| compound | space group | system | functional | result |
|---|---|---|---|---|
| Al<sub>3</sub>CoNiRu | P4mm | -2% (001) biaxial strain | r2SCAN | unit cell dimension a 2.870 Å; c-axis lattice parameter 8.643 Å; volumetric mass density 6.990 g/cm³; mean nearest-neighbour distance 2.475 Å; minimum first-shell distance around Al 2.441 Å; maximum distance from Al to its first-shell neighbors 2.981 Å |
| HgZnSe2 | P-4m2 | - | PBEsol | V/N 25.5 Å3/atom |
| PbSi5 | C2/m | -1.2% biaxial strain in the (001) plane | HLE16 | calculated E<sub>gap</sub> 0.42 eV |
| BeCd2ZnSe4 | R3m | - | PBEsol | θ<sub>D</sub> from the mean sound velocity 228.0 K |